DFT results

fluorite-type Al₂Cu
functional: DFT (PBEsol)
formation energy: -0.2 eV atom⁻¹
lab value: Al2Cu (θ, I4/mcm): formation enthalpy = -40.2 kJ/mol

Zn₂Sc₅Sb (I4/mcm, No. 140)
functional: r2SCAN+rVV10
formation energy: -0.5 eV atom⁻¹

Ga₄CdSb₄Se (R3m, No. 160)
functional: r2SCAN+rVV10
formation energy: -0.3 eV atom⁻¹

Tc₂Y (P6₃/mmc, No. 194)
functional: r2SCAN+rVV10
formation energy: -0.2 eV atom⁻¹

Sn₃Cd₂Sr₃ (Cmcm, No. 63)
functional: r2SCAN meta-GGA
formation energy: -0.6 eV atom⁻¹

InCu (Pnma, No. 62)
functional: r2SCAN meta-GGA
formation energy: 0.0 eV atom⁻¹

In₃AgAs₂Se₂ (P4̄m2, No. 115)
functional: r2SCAN meta-GGA
formation energy: -0.5 eV atom⁻¹

Zr3InN (Cmcm)
functional: r2SCAN+rVV10
formation energy: -1.1 eV atom⁻¹

Zr₂Dy₂O₇ pyrochlore
functional: r2SCAN meta-GGA
formation energy: -3.8 eV atom⁻¹

LaPtAl4 (Cmcm)
functional: r2SCAN+rVV10
formation energy: -0.8 eV atom⁻¹

rock-salt PbTe
functional: HSE06+D3
formation energy: -0.4 eV atom⁻¹
lab value: formation enthalpy = -73.2 kJ/mol (B1, 298 K)

Ni₄Si₅ (P6₃/mmc, No. 194), treated as non-magnetic
functional: r2SCAN meta-GGA
formation energy: -0.4 eV atom⁻¹

InAgTeSe (I2₁2₁2₁, No. 24)
functional: HSEsol
formation energy: -0.4 eV atom⁻¹

RuZr₆O (P1̄, No. 2)
functional: r2SCAN meta-GGA
formation energy: -0.9 eV atom⁻¹

Sr₁₆GeSi₇O₃₂ (P1, No. 1)
functional: r2SCAN0
formation energy: -3.3 eV atom⁻¹

InTi₃ (P2₁/m, No. 11)
functional: r2SCAN meta-GGA
formation energy: -0.2 eV atom⁻¹